InAlAsSb (R3m), In-site Zn (next to 1 As and 3 Sb), 1 in 8 | r²SCAN | unit-cell edge length a 4.292 Å | cell parameter along the c axis 42.71 Å | average nearest-neighbor distance at the 4-coordinate dopant site 2.559 Å | change in average atomic volume -1.861 %
zirconium tantalum germanide Zr2Ta3Ge4 (P2_1/c), (010) face, 6.9 Å film | HSEsol | workfunction 3.73 eV
AuCu5Sn6 (P-31m), (11-20) surface, 10.8 Å film | HISS (remark: doubtful: it includes the strain energy of another functional's geometry) | E_surf 0.84 J/m²
titanium palladium phosphide TiPdP (Pnma) | SevenNet-l3i5 (machine-learned potential) | mean atomic volume 14.6 Å³ per atom
Ba3SbO6 (R-3), neutral O monovacancy, 30-atom cell, from the pure elements | MACE-MPA-0 (machine-learned potential) | formation energy E_f -0.42 eV
niobium telluride Nb3Te4 (P6_3/m), Nb-site Au, 16.7% Au | r²SCAN | DOS within ~0.4 eV of E_F 0.443 states/eV per atom
Pd-Pt-Cu compound Pd3PtCu4 (Im-3m) | r2SCAN+SOC | alloy formation enthalpy from the Pm-3m parent compounds PdCu and PtCu -11.53 meV atom⁻¹
Rh-Cu-Al compound Rh5CuAl6 (Immm), (001) face, 19.1 Å film | SevenNet-l3i5 (machine-learned potential) | E_surf 1.49 J/m²